Relaxed structures from a DFT study of interstitial Ga near the interface of amorphous Al2O3 on amorphous InGaZn4O7

They can include metastable forms and reference structures, such as a clean host or a free molecule. Learned potentials proposed many of the starting structures, and made any amorphous part.

A periodic cell (Al104Ga23In22O310Zn88, charge +1), relaxed in HSE06:
547
Lattice="11 11 0 -11 11 0 0 0 25.5228" pbc="T T T"
Al -7.378 12.353 0.04
Al 3.621 12.352 0.01
Zn 3.578 15.406 0.035
Zn 3.576 4.379 0.05
Zn 0.554 1.344 0.193
O -2.439 7.751 0.17
Zn 0.561 12.352 0.16
O -5.477 14.883 0.171
O 5.521 14.887 0.158
O -2.422 18.79 0.17
Al -0.309 4.583 0.326
Zn 2.254 6.959 0.342
Al -0.311 15.611 0.336
Zn -0.482 7.895 0.438
Zn -5.908 8.637 0.364
Zn 5.099 8.649 0.367
Zn 2.243 17.984 0.358
Zn -0.469 18.936 0.424
Ga -4.35 11.492 0.492
Ga 6.647 11.514 0.495
In -3.423 5.821 0.647
O -4 9.722 0.569
O 7.012 9.747 0.563
In -3.415 16.846 0.67
O -7.794 8.849 0.767
O 3.206 8.843 0.762
O 2.998 5.611 1.423
O -4.982 7.195 1.41
O 6.014 7.219 1.42
Zn -2.375 13.298 1.403
Zn 8.625 13.298 1.422
O 3.003 16.622 1.419
O -7.039 12.867 1.697
O 3.962 12.852 1.673
O -0.564 1.552 1.834
O -0.556 12.559 1.807
O -3.225 3.991 2.049
O -0.133 4.472 2.111
O 0.865 7.595 2.096
In -3.259 8.442 2.106
In 7.762 8.466 2.099
O -4.117 12.347 2.101
O 6.87 12.375 2.099
O -3.22 14.974 2.053
O -0.125 15.491 2.118
O 0.883 18.606 2.085
In -5.266 14.181 2.257
In 5.723 14.204 2.251
Zn 4.469 6.52 2.368
Zn 4.472 17.522 2.374
O -2.351 17.585 2.541
Zn 1.361 5.696 2.56
O -2.321 6.591 2.559
Zn -8.618 8.9 2.612
Zn 2.364 8.888 2.585
Zn 1.379 16.704 2.572
Zn -0.314 10.893 2.752
Zn 10.736 10.896 2.807
O -1.469 9.35 2.937
O -1.448 20.356 2.945
O -9.308 10.679 3.044
O 1.673 10.68 3.017
Ga -7.936 11.955 3.048
Ga 3.063 11.957 3.023
Zn 0.346 13.791 3.142
Zn 0.337 2.792 3.155
O -6.134 15.856 3.28
O 4.879 15.875 3.304
Zn -0.529 7.674 3.526
Zn -0.492 18.694 3.524
In -2.065 4.819 3.636
O -7.195 7.906 3.619
O 3.786 7.91 3.608
O -4.042 9.562 3.641
O 6.97 9.606 3.61
In -2.041 15.814 3.616
O 2.18 2.439 3.797
O -6.585 11.005 3.834
O 4.395 11.005 3.834
Zn -4.675 11.627 3.848
Zn 6.305 11.653 3.847
O 2.186 13.43 3.789
O 5.538 13.543 4.349
O 1.95 5.452 4.439
Zn 5.297 8.947 4.375
O -5.436 13.526 4.354
O 1.973 16.44 4.442
Zn -5.71 8.927 4.453
In 3.44 3.856 4.617
Ga -2.357 9.983 4.593
Ga 8.65 10.008 4.585
In 3.458 14.835 4.627
O -0.795 3.386 4.686
O -0.776 14.388 4.673
Zn -5.241 5.705 4.842
O -0.73 11.147 4.759
O 10.289 11.145 4.793
Zn -5.219 16.674 4.789
O 0.911 8.382 4.863
O 0.939 19.355 4.852
O -1.041 6.294 5.03
O -1.028 17.301 4.999
Zn 2.589 7.303 5.054
Zn 1.047 10.334 5.055
Zn 2.624 18.289 5.074
Zn -9.975 10.294 5.214
O -3.419 4.996 5.284
O 7.682 11.436 5.33
O -3.403 15.992 5.261
O -3.329 11.39 5.37
O 6.361 7.35 5.453
O -4.648 7.353 5.574
In 0.381 4.82 5.736
Zn 4.226 11.415 5.727
Zn -6.721 11.474 5.711
In 0.398 15.809 5.727
O -2.077 8.609 5.789
O -2.077 19.625 5.777
Ga -2.875 6.838 5.918
Zn -1.585 12.508 5.934
Zn 9.417 12.535 5.931
Ga -2.869 17.845 5.851
O -6.349 15.625 6.06
O 4.644 15.622 6.087
O -5.94 9.721 6.214
O 5.123 9.714 6.163
O -8.571 11.215 6.203
O 2.368 11.155 6.205
In -4.541 14.202 6.171
In 6.438 14.198 6.186
In -0.256 7.928 6.588
In -0.25 18.911 6.574
O 1.793 3.559 6.666
O 1.802 14.546 6.674
O 3.204 7.7 6.84
O 3.268 18.686 6.844
Zn -4.375 10.767 6.919
Zn 6.634 10.819 6.879
Zn 1.504 1.645 6.984
O -5.614 12.439 7.018
O 5.333 12.439 6.992
Zn 1.508 12.624 7.024
Zn 5.237 8.045 7.071
O -2.798 13.45 7.136
O 8.179 13.428 7.161
Zn -5.653 8.105 7.251
O 0.539 6.134 7.427
Zn -8.176 9.559 7.421
O 0.568 17.135 7.408
O 0.776 20.441 7.449
Zn 2.709 9.556 7.47
O -0.295 1.448 7.596
O -0.306 12.423 7.595
O -2.281 6.869 7.744
O 0.738 9.327 7.656
O -2.26 17.871 7.673
Zn 4.683 5.091 7.951
Zn 4.687 16.096 7.975
O -4.741 15.028 8.182
O 6.253 15.015 8.198
Zn 2.338 17.75 8.226
Zn 2.275 6.787 8.257
O 5.647 6.757 8.397
Ga 1.942 3.799 8.516
O -4.241 9.595 8.452
O 6.846 9.815 8.485
Zn -1.279 13.833 8.546
Ga 1.983 14.789 8.528
Zn -1.294 2.839 8.553
O -5.392 6.724 8.56
Zn 0.02 10.796 8.649
Zn 4.229 12.137 8.565
Zn -6.765 12.162 8.56
Zn 0.086 21.799 8.615
Zn -3.69 5.603 8.839
Zn 6.995 13.347 8.813
Zn -3.988 13.352 8.786
Zn -3.663 16.597 8.791
O -7.149 10.28 8.93
O 3.816 10.253 8.918
O -8.434 13.106 8.924
O 2.55 13.068 8.889
Zn -0.767 5.707 8.974
In 8.284 8.482 9.001
Zn -0.714 16.69 8.96
O 3.099 5.085 9.067
O 3.123 16.075 9.122
In -2.672 8.47 9.16
O -2.185 15.453 9.332
O 0.373 3.974 9.42
O -2.224 4.435 9.377
O 0.414 14.97 9.431
O 9.529 10.038 9.624
O -1.525 10.106 9.703
O -5.317 12.406 9.906
O 5.675 12.383 9.923
O 2.423 18.682 9.855
O 2.406 7.609 9.952
Zn -5.296 10.21 10.09
Zn 5.716 10.257 10.083
O -2.427 13.03 10.077
O 8.592 12.999 10.102
Zn 5.501 7.259 10.237
O -0.557 7.076 10.323
O -9.836 10.904 10.259
O 1.167 10.915 10.252
O -3.443 18.095 10.342
O -0.472 18.084 10.272
O -3.448 7.059 10.449
Zn -5.451 7.225 10.431
In 2.843 9.547 10.684
In -8.126 9.565 10.687
Ga 8.546 11.268 10.676
Ga -2.438 11.363 10.832
In -8.84 12.629 10.972
In 2.132 12.634 10.972
Ga -2.587 3.638 11.121
Zn 3.399 5.117 11.136
Ga 1.076 7.195 11.133
Ga -2.549 14.669 11.102
Ga 1.167 18.195 11.067
O 4.825 8.835 11.183
Zn 3.504 16.04 11.236
O -6.213 8.8 11.26
Zn -0.235 20.78 11.29
Zn 0.337 4.298 11.397
Zn -0.237 9.917 11.362
O -3.859 10.434 11.395
O 7.165 10.407 11.399
Ga 5.387 13.396 11.418
Ga -5.564 13.469 11.358
O 6.612 14.793 11.425
O -4.355 14.864 11.369
Zn 0.431 15.371 11.396
O 3.691 14.115 11.499
O 4.962 6.061 11.648
O -7.275 14.185 11.592
Zn -1.998 17.95 11.664
Zn -2.021 6.92 11.807
O 3.448 11.241 11.835
O -7.49 11.281 11.803
O -1.376 15.924 11.831
O -1.444 4.857 11.915
O -6.032 6.078 11.983
O 1.209 8.787 12.043
O 1.263 19.762 12.022
O 0.655 2.508 12.103
O 1.597 5.653 12.089
O 9.691 11.194 12.136
O 1.757 16.72 12.077
O -1.187 11.407 12.16
O 0.743 13.625 12.166
O -1.622 8.682 12.624
O -1.502 19.594 12.634
Zn -4.571 16.346 12.721
Zn -4.546 5.189 12.853
Zn 5.225 7.989 12.854
O -2.513 13.636 12.906
Ga -0.828 1.713 12.959
O -2.442 2.613 13.035
Zn -6.24 7.806 12.993
Zn -3.268 9.599 13.03
Zn 7.985 9.767 13.036
O -5.364 12.644 13.119
O 5.58 12.567 13.15
Ga -0.804 12.946 13.107
Al -6.861 11.543 13.4
Al 4.063 11.463 13.435
O -2.993 17.246 13.581
O -3.03 6.174 13.662
Zn 0.026 8.666 13.671
Zn 0.117 19.555 13.671
Zn -6.764 14.298 13.761
Zn -1.316 16.304 13.773
Zn -1.419 5.099 13.883
O 3.036 18.544 13.902
Al 2.063 17.056 14.046
Al 1.47 5.791 14.119
O 6.688 8.602 14.101
Ga -3.892 13.448 14.099
Zn 1.571 13.702 14.148
Zn 4.324 14.163 14.114
O -0.079 6.798 14.19
O 2.548 7.338 14.152
O -4.657 8.305 14.151
O -7.827 12.732 14.164
Ga 7.147 13.206 14.179
Zn 1.477 2.566 14.254
O 0.274 4.23 14.339
O 3.042 4.752 14.3
Ga 4.185 6.39 14.296
O 3.155 12.594 14.324
O -4.825 15.094 14.308
O 2.771 15.407 14.26
O 0.291 17.668 14.258
O 4.242 9.884 14.351
O -6.764 10.024 14.356
O -0.407 14.802 14.405
O 6.221 14.923 14.405
O 0.004 1.299 14.488
O 0.158 12.308 14.474
O -3.807 10.646 14.616
O 7.23 10.972 14.619
O 1.264 20.695 14.802
Al -8.13 8.951 14.945
O 1.232 9.708 14.858
Al -3.349 18.34 14.944
Al -3.431 7.287 15
Al 2.777 8.874 14.987
Al 5.874 9.875 15.244
Al -5.211 9.762 15.273
Al -10.639 11.018 15.583
Al 0.337 11.049 15.591
O -3.222 12.927 15.773
O -1.96 7.874 15.902
O 7.977 12.993 15.901
O -1.901 18.763 15.882
Al -0.258 6.868 15.986
O 9.713 10.39 15.978
O -1.327 10.47 15.953
Al -2.919 11.22 15.988
Al -4.966 15.764 16.047
O 4.386 16.672 16.028
O 1.903 17.028 16.017
O 1.281 5.809 16.081
O 4.34 5.785 16.113
Al 8.211 11.271 16.052
Al -0.201 14.787 16.117
Al 5.88 15.709 16.077
O -4.274 17.456 16.146
Al 0.262 17.724 16.073
O 1.871 3.212 16.161
Al 0.286 4.273 16.186
O 4.541 14.209 16.198
O -6.231 14.318 16.233
Al 2.986 15.416 16.168
Al 3.232 4.306 16.253
O -4.095 6.298 16.287
O 1.514 14.25 16.288
O -1.228 5.409 16.373
O 3.127 8.338 16.631
O -7.804 8.444 16.589
O -5.64 11.192 16.569
O 5.306 11.183 16.561
O -4.642 8.892 16.719
O 6.42 8.973 16.691
O -0.774 16.432 16.659
Al -1.319 9.077 17.026
O -3.491 15.23 16.961
Al -1.242 19.936 16.981
O -3.766 4.08 17.133
O 0.246 8.24 17.083
O -10.045 11.555 17.053
O 0.817 11.564 17.121
Al 4.735 12.752 17.145
O 0.376 19.223 17.059
Al -6.127 12.806 17.169
O -0.267 3.085 17.313
O -1.142 13.925 17.264
Al 3.483 17.494 17.392
Al 1.465 2.125 17.542
Al -2.642 5.388 17.475
Al -3 13.574 17.52
Al 3.544 6.533 17.581
Al 1.574 13.004 17.571
Al 7.693 13.442 17.631
Al -2.293 16.355 17.607
O -3.259 11.008 17.739
Al 6.475 7.483 17.77
Al 1.836 8.628 17.849
O 7.694 11.117 17.762
Al 1.953 19.691 17.841
Al -4.616 7.492 17.851
O -7.721 12.596 17.9
O 3.075 15.732 17.949
O 3.119 4.788 17.979
Al -4.928 10.273 17.993
Al 6.079 10.262 17.993
O 3.22 12.492 17.984
O -4.758 13.385 18.226
O 6.025 13.264 18.311
O -6.015 6.594 18.446
O 5.079 6.599 18.49
O -3.16 17.602 18.506
O -3.28 6.617 18.616
O 2.404 18.212 18.624
O 2.386 7.217 18.683
O -1.536 9.469 18.724
O 9.469 9.474 18.65
O 2.156 10.02 18.845
O 8.966 12.967 18.812
O -8.765 10.066 18.851
Al -0.669 3.211 19.044
O -1.847 4.604 19.002
O 1.078 13.967 18.952
O 6.048 8.827 19.078
O -5.051 8.862 19.096
O -2.197 12.921 19.093
Al -0.787 14.079 19.141
O 1.331 2.902 19.154
Al 9.001 11.212 19.214
Al -7.703 11.436 19.218
O -1.782 15.595 19.165
O 5.044 11.074 19.342
O -5.921 11.201 19.314
Al -2.064 11.168 19.275
Al 3.288 11.29 19.277
Al 2.485 15.214 19.496
Al 2.589 4.177 19.562
Al -5.169 14.113 19.758
Al 5.629 14.136 19.777
O -4.588 4.693 20.06
O 1.153 5.314 20.079
Al -2.799 5.621 20.125
Al 5.226 5.943 20.13
Al -5.821 5.961 20.084
Al -1.01 8.51 20.088
O -6.947 14.134 20.13
O 3.862 14.117 20.135
O -4.492 15.727 20.073
O 1.125 16.311 20.092
O 0.714 19.444 20.142
Al -1.011 19.561 20.062
O 0.713 8.416 20.19
O 10.67 11.291 20.244
Al -2.803 16.659 20.169
O -0.338 11.271 20.292
Al 2.017 17.983 20.338
Al 2.001 6.971 20.375
Al -9.803 10.171 20.419
O -1.657 6.991 20.464
Al 1.146 10.151 20.453
O 7.784 10.961 20.528
O -1.704 18.06 20.458
Al -5.987 8.664 20.583
Al 5.074 8.66 20.566
O -3.252 10.824 20.574
O 3.561 16.598 20.645
O 3.601 5.579 20.655
O -8.547 11.447 20.787
Al -4.906 11.355 20.85
O 2.431 11.397 20.816
O -0.506 3.077 20.906
Al 6.096 11.378 20.863
O 3.344 8.336 20.983
O -7.71 8.354 20.983
O -0.466 14.032 20.977
O -5.165 7.184 21.194
O 5.885 7.18 21.212
O -5.019 13.079 21.182
O 5.825 13.082 21.167
Al 0.592 4.357 21.413
Al 0.57 15.369 21.444
Al -0.244 1.478 21.64
O -1.507 20.24 21.63
O -1.5 9.187 21.659
O -5.712 10.009 21.657
O 5.337 9.997 21.664
Al -0.261 12.433 21.704
Al -6.675 13.64 21.861
Al 4.169 13.649 21.884
O 2.212 3.786 22.039
O -2.622 5.538 22.003
O -2.599 16.577 22.029
O 2.189 14.762 22.065
O 1.83 17.656 22.142
O 1.856 6.646 22.155
Al -1.978 7.288 22.187
Al -2.604 10.491 22.246
Al 8.419 10.557 22.209
Al -1.972 18.332 22.191
O -10.057 10.11 22.348
O 0.923 10.087 22.388
Al 3.3 5.336 22.525
O -1.774 12.13 22.541
O 9.256 12.182 22.523
Al 3.279 16.359 22.516
Al 2.329 11.315 22.611
Al -8.643 11.35 22.567
Al -8.03 8.087 22.751
Al 3.004 8.068 22.753
O -7.019 12.161 22.763
O 3.927 12.151 22.802
O -6.26 15.093 22.833
O 4.695 15.095 22.828
O 1.075 1.655 22.904
O -0.197 4.808 22.955
O -3.368 7.922 23.013
O 7.645 7.943 23.032
O -4.161 11.316 23.021
O 6.851 11.358 22.977
O 1.059 12.627 22.959
O -0.208 15.835 22.975
Al -5.033 7.226 23.083
Al 5.991 7.233 23.104
O -6.797 6.845 23.166
O 4.231 6.826 23.174
Al -2.034 4.584 23.325
O -0.564 7.484 23.265
O -0.554 18.535 23.251
Al -0.396 9.299 23.388
Al -5.929 10.577 23.386
Al 5.072 10.572 23.382
O -3.432 14.4 23.406
O 7.554 14.395 23.394
Al -2.039 15.608 23.35
Al -0.381 20.349 23.365
O 3.262 9.838 23.476
O -7.748 9.868 23.48
Al -3.113 12.673 23.546
Al 7.911 12.684 23.554
Al 0.822 6.356 23.651
Al 0.815 17.384 23.652
Al 1.655 3.279 23.765
Al 1.636 14.294 23.789
O -2.038 9.94 23.906
O 8.967 9.989 23.877
Al -4.942 15.231 24.022
Al 6.038 15.224 23.992
O 2.289 5.096 24.095
O -5.247 8.872 24.08
O 5.759 8.886 24.085
O 2.275 16.114 24.092
O -4.474 5.884 24.208
O 1.942 7.87 24.213
O -4.449 16.891 24.23
O 1.933 18.89 24.218
Al 7.718 8.92 24.549
Al -3.304 8.881 24.552
O -7.978 13.736 24.753
O 3.003 13.755 24.772
Al -8.877 9.59 25
Al 2.117 9.565 24.995
O 0.401 3.165 25.092
O -1.917 4.746 25.106
O 0.297 9.524 25.094
O -5.954 11.412 25.085
O 5.057 11.421 25.069
O 0.384 14.186 25.102
O -1.922 15.765 25.128
O 0.3 20.568 25.074
O -2.989 12.482 25.267
O 8.022 12.489 25.272
O 0.35 6.151 25.417
O 0.339 17.178 25.415
O -8.824 11.333 25.507
O 2.175 11.322 25.463
